First-principles data

Q: What does DFT (LDA) give for Ba-doped monoclinic Hf₀.₇₅Zr₀.₂₅O₂ (P21/c) with Ba on 3.12% of cation sites and charge-compensating vacancies on 1.56% of O sites (relaxed lattice parameters and positions (zero stress), one Hf₂₃Zr₈BaO₆₃ SQS, no configurational averaging) (remark: not checked against measurements)?
A: The average high-frequency dielectric constant ε_∞ is 5.06.

Q: What does DFT (PBEsol) give for monoclinic (P21/c) HfO2 with Gd on 3.12% of the cation sites and F on 1.56% of the anion sites (stress-free, one quasi-random Hf31GdO63F cell) (remark: not checked against measurements)?
A: The average high-frequency dielectric constant ε_∞ is 4.90.

Q: What does DFT (PBEsol) give for tetragonal (P42/nmc) HfO₂ with Ce on 6.25% of the cation sites, the dopants occupying adjacent cation planes in turn, normal to the c axis of the polar phase (fully relaxed Hf₃₀Ce₂O₆₄ supercell) (remark: not checked against measurements)?
A: The average high-frequency dielectric constant ε_∞ is 5.37.

Task: estimate the r2SCAN+rVV10 result for tetragonal (P42/nmc) ZrO2 with Be on 6.25% of the cation sites and compensating vacancies on 3.12% of the O sites (stress-free, one quasi-random Zr30Be2O62 cell) (remark: not checked against measurements).
Answer: average high-frequency dielectric constant ε_∞ 4.93

Q: What does DFT (r2SCAN) give for monoclinic (P21/c) ZrO2 with Al on 12.5% of the cation sites and compensating vacancies on 3.12% of the O sites, with the dopants filling adjacent cation planes in turn, normal to the polar phase's a axis (fully relaxed Zr₂₈Al₄O₆₂ supercell) (remark: not checked against measurements)?
A: The average high-frequency dielectric constant ε_∞ is 4.61.

Task: estimate the DFT (r2SCAN) result for cation-codoped polar orthorhombic ZrO₂ containing Al (12.5% of cation sites) and Nb (12.5% of cation sites) (relaxed lattice parameters and positions (zero stress), one Zr₂₄Al₄Nb₄O₆₄ SQS, no configurational averaging) (remark: not checked against measurements).
Answer: average high-frequency dielectric constant ε_∞ 4.95

Q: What does hybrid DFT (HSE06) give for cation-codoped polar orthorhombic ZrO₂ containing Al (3.12% of cation sites) and Ta (3.12% of cation sites) (relaxed lattice parameters and positions (zero stress), one Zr₃₀AlTaO₆₄ SQS, no configurational averaging) (remark: not checked against measurements)?
A: The average high-frequency dielectric constant ε_∞ is 4.66.

Task: estimate the DFT (LDA) result for polar o-phase HfO₂ with Ce on 12.5% of cation sites, the dopants occupying neighbouring cation planes one after another, perpendicular to the Pca2_1 c axis (fully relaxed Hf₂₈Ce₄O₆₄ supercell) (remark: not checked against measurements).
Answer: average high-frequency dielectric constant ε_∞ 5.51

Task: estimate the hybrid DFT (HSE06) result for Hf₀.₅Zr₀.₅O₂:Ti (12.5 cat%) in the monoclinic P21/c phase (relaxed lattice parameters and positions (zero stress), one Hf₁₄Zr₁₄Ti₄O₆₄ SQS, no configurational averaging) (remark: not checked against measurements).
Answer: average high-frequency dielectric constant ε_∞ 4.56

Q: What does DFT (r2SCAN) give for monoclinic (P21/c) Hf0.5Zr0.5O2 with Co on 9.38% of the cation sites and compensating vacancies on 4.69% of the O sites (stress-free, one quasi-random Zr15Hf14Co3O61 cell) (remark: not checked against measurements)?
A: The average high-frequency dielectric constant ε_∞ is 4.66.

Task: estimate the DFT (PBEsol) result for t-HfO₂:Be (P42/nmc) with 3.12% Be on the cation sublattice and 1.56% charge-compensating V_O on the O sublattice (in-plane cell vectors of the polar phase's (001) plane scaled by -2% biaxial strain, own orientation of lowest energy, one special quasi-random Hf₃₁BeO₆₃ cell) (remark: not checked against measurements; the tetragonal cell is distorted, and is tetragonal only on average).
Answer: average high-frequency dielectric constant ε_∞ 5.08

Q: What does DFT (r2SCAN) give for Si-substituted ZrO₂ with the tetragonal P42/nmc structure and an Si cation fraction of 6.25% (in-plane cell vectors of the polar phase's (111) plane scaled by -1% biaxial strain, own orientation of lowest energy, one special quasi-random Zr₃₀Si₂O₆₄ cell) (remark: not checked against measurements; the tetragonal cell is distorted, and is tetragonal only on average)?
A: The average high-frequency dielectric constant ε_∞ is 4.94.

Task: estimate the r2SCAN+rVV10 result for Pca2₁ ZrO₂ with 12.5% In on cation sites, compensated by vacancies on 3.12% of O sites (relaxed lattice parameters and positions (zero stress), one Zr₂₈In₄O₆₂ SQS, no configurational averaging) (remark: not checked against measurements).
Answer: average high-frequency dielectric constant ε_∞ 4.93

Task: estimate the DFT (PBEsol) result for Pca2₁ Hf₀.₅Zr₀.₅O₂ with 9.38% Mn on cation sites, compensated by vacancies on 4.69% of O sites (relaxed lattice parameters and positions (zero stress), one Zr₁₅Hf₁₄Mn₃O₆₁ SQS, no configurational averaging) (remark: not checked against measurements).
Answer: average high-frequency dielectric constant ε_∞ 5.38

Task: estimate the DFT (r2SCAN) result for tetragonal (P42/nmc) ZrO2 with Ca on 6.25% of the cation sites and compensating vacancies on 3.12% of the O sites (clamped to the polar phase's (111) plane at +2% biaxial strain, in its own lowest orientation, one quasi-random Zr30Ca2O62 cell) (remark: not checked against measurements; the tetragonal cell is distorted, and is tetragonal only on average).
Answer: average high-frequency dielectric constant ε_∞ 4.90

Task: estimate the hybrid DFT (HSE06) result for HfO₂:Ce (3.12 cat%) in the monoclinic P21/c phase (relaxed lattice parameters and positions (zero stress), one Hf₃₁CeO₆₄ SQS, no configurational averaging) (remark: not checked against measurements).
Answer: average high-frequency dielectric constant ε_∞ 4.30